* Cs4Zn7Sn6Sb10 in R3c, (12-32) surface: r2SCAN (remark: may be polar) surface energy 0.43 J/m²
* (100)-oriented Ac4As3 surface in Pm-3m: r2SCAN+rVV10 surface energy 0.69 J/m²
* ReIr in P-6m2, (10-10) surface: r2SCAN surface energy 3.32 J/m²
* CoAl5Te3O18 in C2/m, (310) surface, no spin: r2SCAN surface energy 1.73 J/m²
* (321)-oriented AlRh4Zn3 surface in Im-3m: PBEsol surface energy 2.32 J/m²
* (100)-oriented Mg3NiO4 surface in Pm-3m: r2SCAN+U surface energy 1.12 J/m²
* (10-10)-oriented Cd7Ge39K2Sr6 surface in R3: r2SCAN+rVV10 (remark: perhaps lowered by a distortion) surface energy 0.81 J/m²
* (0001)-oriented BHf5Si3 surface in P6_3/mcm: r2SCAN surface energy 2.19 J/m²
* (010)-oriented ClGaSe surface in Pnnm: r2SCAN+rVV10 surface energy 0.12 J/m²
* (010)-oriented Si2Te3 surface in Cm: r2SCAN surface energy 0.39 J/m²
* (10-14)-oriented O8Pd3Ru surface in R-3m: r2SCAN surface energy 0.91 J/m²
* (110)-oriented Ag3Mn surface in P4/mmm: r2SCAN surface energy 1.12 J/m²
* Ca4Tb2Pb2CO in P4/mmm, (100) surface: r2SCAN surface energy 1.05 J/m²
* (11-24)-oriented B8 BaO surface: r2SCAN surface energy 0.63 J/m²
* (21-30)-oriented InN surface: r2SCAN surface energy 1.53 J/m²
* Ca3Pd2O6 in C2/c, (11-1) surface: r2SCAN surface energy 0.90 J/m²